Calculated properties

At the DFT-r2SCAN level, a neutral O vacancy in disilver trioxide in #43 shows a change in total supercell magnetisation on introducing a vacancy of 0.00 μB.

At the DFT-r2SCAN level, a neutral O vacancy in KScO<sub>2</sub> in #166 shows a change in total supercell magnetisation on introducing a vacancy of 0.00 μB.